{"formula": "SrPS4", "sg": "P-1", "xc": "DFT-PBEsol", "formation energy from the elements [eV/atom]": -0.94}
{"formula": "hexagonal Re₂Zr", "sg": "No. 194", "xc": "vdW-DF-C09", "remark": "doubtful: it includes the strain energy of another functional's geometry", "formation energy from the elements [eV/atom]": -0.35}
{"formula": "monoclinic InPt₂Sr₂", "sg": "No. 15", "xc": "vdW-DF2", "remark": "doubtful: it includes the strain energy of another functional's geometry", "formation energy from the elements [eV/atom]": -0.97}
{"formula": "orthorhombic Zn₄MgS₄Se", "sg": "No. 44", "xc": "DFT-PBEsol", "formation energy from the elements [eV/atom]": -0.91}
{"formula": "monoclinic ZrMgK₂Se₄", "sg": "No. 10", "xc": "DFT-r2SCAN", "formation energy from the elements [eV/atom]": -1.56}
{"formula": "tetragonal ordered InP₀.₅Sb₀.₅", "sg": "No. 122", "xc": "GAM", "formation energy from the elements [eV/atom]": -0.03}
{"formula": "orthorhombic CoZr₄", "sg": "No. 72", "xc": "DFT-HSE06", "remark": "doubtful: it includes the strain energy of another functional's geometry", "formation energy from the elements [eV/atom]": 0.03}
{"formula": "Fe2Co2Ge", "sg": "R-3m", "xc": "DFT-r2SCAN", "formation energy from the elements [eV/atom]": -0.14}
{"formula": "trigonal Sc₂CF₂", "sg": "No. 164", "case": "ultrathin sheet, 1 layer", "xc": "PET-MAD-S 1.6+D3(BJ) (machine-learned potential)", "formation energy from the elements [eV/atom]": -2.69}
{"formula": "monoclinic Ni₅PtCoFe₅", "sg": "No. 8", "xc": "MACE-MPA-0 (machine-learned potential)", "formation energy from the elements [eV/atom]": -0.06}
{"formula": "monoclinic Sn₂TaZrSe₈", "sg": "No. 10", "xc": "HSE06+D3(BJ)", "remark": "doubtful: it includes the strain energy of another functional's geometry", "formation energy from the elements [eV/atom]": -0.76}
{"formula": "monoclinic ordered Sr₀.₇Ca₀.₃", "sg": "No. 12", "xc": "DFT-r2SCAN", "formation energy from the elements [eV/atom]": 0.01}